Calculated properties

PBEsol ΔSCF on r2SCAN+rVV10 geometries run on bare (0001) face of beta-Si₃N₄, surface N atom (bonded to 3 Si, and to Al of the adsorbate; 1.5 Å below the adsorbate-free surface's top heavy atom) beside the adsorbed product of the step AlMe2(OiPr) → AlMe(OiPr)* + Me*, at a coverage of 0.67/nm² (remark: its lab check passed, but had no case like this; the surface is metastable, as it has a lower form; the product may have lower forms) finished: core-level N 1s binding energy (from the vacuum level of the adsorbate-free surface, calibrated to one measured line) = 403.05 eV, core-level N 1s binding-energy shift (relative to the substrate's own line) = 0.24 eV
RPBE ΔSCF on r2SCAN+rVV10 geometries run on uncovered, distorted (100) face of TaN in its cubic phase, surface N atom (bonded to 4 Ta, and to Hf of the adsorbate; 0.2 Å above the adsorbate-free surface's top heavy atom) beside intact adsorbed Hf(NEtMe)4, at a coverage of 0.65/nm² (remark: its lab check passed, but had no case like this; the thin slab distorts; the surface is metastable, as it has a lower form; the slab is probably too thin, so it may be 0.4 eV off) finished: core-level N 1s binding energy (from the Fermi level, calibrated to one measured line) = 397.86 eV, core-level N 1s binding-energy shift (relative to the substrate's own line) = -0.59 eV
HSE06 ΔSCF on r2SCAN+rVV10 geometries run on dried a-SiO₂ slab with a free OH coverage of 1.4 nm⁻² and strained Si exposed at the surface, N atom (bonded to 2 C and Si; one of 2 alike) of intact adsorbed SiH(NMe2)3, at a coverage of 0.69/nm² (remark: its lab check passed, but had no case like this; one small patch, and a learned potential made the glass; the surface is metastable, as it has a lower form; at best metastable, as a reacted form is lower) finished: core-level N 1s binding energy (from the vacuum level of the adsorbate-free surface, calibrated to one measured line) = 404.78 eV
HSE06 ΔSCF on r2SCAN+rVV10 geometries run on HfO₂(1̄11) (monoclinic, hydroxylated, 2.3 terminal OH nm⁻² + 2.3 bridging OH nm⁻²), N atom (in C8H24N4Ta; bonded to 2 C and Ta; one of 3 alike) of the adsorbed product of the step O-H* + Ta(NMe2)5 → O-Ta(NMe2)4* + HNMe2, at a coverage of 0.76/nm² (remark: its lab check passed, but had no case like this; the product may have lower forms) finished: core-level N 1s binding energy (from the vacuum level of the adsorbate-free surface, calibrated to one measured line) = 403.03 eV
HSE06 ΔSCF on r2SCAN+rVV10 geometries run on (NH₂ + H)/AlN(101̄0) (one Al-NH₂ bond per top Al, one N-H bond per top N), N atom (in C3H10AlN2O; bonded to 2 H and N; accepting 2 H bonds from N) of the adsorbed product of the step N-AlMe(OiPr)* + N2H4 → N-Al(OiPr)(NHNH2)* + CH4 (earlier: AlMe2(OiPr) monomer binds at N-H and loses Me as CH4), at a coverage of 1.08/nm² (remark: its lab check passed, but had no case like this; the product may have lower forms) finished: core-level N 1s binding energy (from the vacuum level of the adsorbate-free surface, calibrated to one measured line) = 404.44 eV, core-level N 1s binding-energy shift (relative to the substrate's own line) = 3.50 eV